First-principles data

PET-OMat-S (machine-learned potential) run on (010)-oriented ordered Sb₂Se₀.₅Te₂.₅ surface (Cm), 6.3 Å film finished: surface energy σ = 0.26 J m⁻²
EAM (force field) run on (100)-oriented FeNi₂Pd₂Pt surface (C2), 4.3 Å film finished: surface energy σ = 1.78 J m⁻²
EAM (force field) run on (101̄1)-oriented Al₃Cu₂ surface (R3̄m), 9.8 Å film finished: surface energy σ = 1.31 J m⁻²
PET-OMat-S (machine-learned potential) run on (100)-oriented CCOC surface (I4/mmm), 5.7 Å film finished: surface energy σ = 0.86 J m⁻²
PET-MAD-S 1.6 (machine-learned potential) run on (010)-oriented C54-titanium disilicide surface, 10.3 Å film finished: surface energy σ = 2.03 J m⁻²
DFT-PBE run on (112̄0)-oriented C₃TaTiW surface (P3m1), 9.2 Å film (remark: doubtful: it includes the strain energy of another functional's geometry) finished: surface energy σ = 3.04 J m⁻²
optB88-vdW run on (100)-oriented Ge₂NiTi surface (Pmn2₁), 9.7 Å film (remark: doubtful: it includes the strain energy of another functional's geometry) finished: surface energy σ = 1.17 J m⁻²
PBEsol+D3(BJ) run on (001)-oriented sodium magnesium trifluoride surface (Pnma), 5.3 Å film (remark: doubtful: it includes the strain energy of another functional's geometry) finished: surface energy σ = 0.86 J m⁻²
DFT-PBEsol run on Si2CGe (P3m1), (11-20) surface, 8.5 Å film finished: surface energy σ = 0.37 J m⁻²
PBE+D3 run on (112̄0)-oriented ordered AlP₀.₇₅As₀.₂₅ surface (R3m), 3.9 Å film (remark: doubtful: it includes the strain energy of another functional's geometry) finished: surface energy σ = 0.85 J m⁻²
DFT-PBEsol run on (112̄0)-oriented Al₃As₃B₂P₂ surface (R3m), 5.6 Å film (remark: doubtful: it includes the strain energy of another functional's geometry) finished: surface energy σ = 0.87 J m⁻²
RPBE run on (110)-oriented CCr₂NNb₂ surface (P4mm), 8.5 Å film (remark: doubtful: it includes the strain energy of another functional's geometry) finished: surface energy σ = 1.49 J m⁻²
DFT-PBE run on (110)-oriented NiSiV surface (F4̄3m), 3.9 Å film finished: surface energy σ = 1.96 J m⁻²
PBE+D4 run on ZnO (F-43m), (110) surface, 9.8 Å film (remark: doubtful: it includes the strain energy of another functional's geometry) finished: surface energy σ = 1.14 J m⁻²
MACE-MPA-0 (machine-learned potential) run on (010)-oriented HfNTi surface (Cmmm), 11.2 Å film finished: surface energy σ = 2.33 J m⁻²
MACE-MPA-0 (machine-learned potential) run on TiCuSb (P63/mmc), (11-20) surface, 9.0 Å film finished: surface energy σ = 0.74 J m⁻²
SevenNet-l3i5+D3(BJ) (machine-learned potential) run on (110)-oriented cadmium(II) telluride surface, 7.0 Å film finished: surface energy σ = 0.37 J m⁻²
DFT-PBEsol run on GaAlN2 (Pmc21), (010) surface, 16.3 Å film finished: surface energy σ = 1.84 J m⁻²
DFT-PBEsol run on (112̄0)-oriented C₂PbSi surface (R3m), 5.1 Å film finished: surface energy σ = 1.16 J m⁻²
DFT-PBEsol run on (001)-oriented wolframite-type scandium orthotantalate surface, 10.2 Å film finished: surface energy σ = 1.44 J m⁻²
DFT (r2SCAN) run on (112̄0)-oriented AsBiGaIn surface (R3m), 4.4 Å film (remark: doubtful: it includes the strain energy of another functional's geometry) finished: surface energy σ = 0.37 J m⁻²
PET-OMat-S (machine-learned potential) run on (110)-oriented GeNiPtSi surface (Pmm2), 9.5 Å film finished: surface energy σ = 0.54 J m⁻²
DFT-PBEsol run on (110)-oriented N₂ScY surface (P4/mmm), 7.0 Å film finished: surface energy σ = 1.10 J m⁻²
DFT-PBE run on TaNbC2 (P4/mmm), (110) surface, 8.9 Å film (remark: doubtful: it includes the strain energy of another functional's geometry) finished: surface energy σ = 1.44 J m⁻²
PET-MAD-S 1.6 (machine-learned potential) run on (100)-oriented AuCd-type MoPt surface, 11.3 Å film finished: surface energy σ = 2.52 J m⁻²
SevenNet-0 (machine-learned potential) run on (101)-oriented dinickel boride surface (I4/mcm), 8.1 Å film finished: surface energy σ = 1.96 J m⁻²
BLYP run on (001)-oriented rock-salt scandium monophosphide surface (Fm3̄m), 8.0 Å film (remark: doubtful: it includes the strain energy of another functional's geometry) finished: surface energy σ = 0.50 J m⁻²
PET-MAD-S 1.6 (machine-learned potential) run on Ta2VSi6 (C222), (001) surface, 6.5 Å film finished: surface energy σ = 2.38 J m⁻²
r2SCAN+rVV10 run on CoNiF4 (Cmmm), (010) surface, 6.7 Å film (remark: doubtful: it includes the strain energy of another functional's geometry) finished: surface energy σ = 0.49 J m⁻²
DFT-PBE run on (001)-oriented PdSn₄ surface (Ccce), 9.8 Å film finished: surface energy σ = 0.62 J m⁻²
MEAM (force field) run on gamma-TiAl (P4/mmm), (101) surface, 6.9 Å film finished: surface energy σ = 1.53 J m⁻²
rSCAN run on (112̄0)-oriented BBeTi surface (P6̄m2), 9.8 Å film (remark: doubtful: it includes the strain energy of another functional's geometry) finished: surface energy σ = 3.40 J m⁻²